First-principles data

compound & space group & case & theory & remark & ionization potential [eV] \\
\hline
ordered In$_{0.5}$Ga$_{0.5}$Se & Cm, #8 & 2D form, 3-layer slab & LDA & doubtful & 5.31 \\